Computed values

Crystal & System & Method & Remark & Adsorption energy (negative if bound) [eV] \\
\hline
butanal adsorbed on amorphous SiO2 with 4.1 OH per nm² & coverage 0.69 per nm², intact & ωB97M-V//r2SCAN+rVV10 & the same calculation in r2SCAN+rVV10 missed its lab check; one small patch, and a learned potential made the glass; the surface is metastable, as it has a lower form; at best metastable, as a reacted form is lower in r2SCAN+rVV10 & -1.20 \\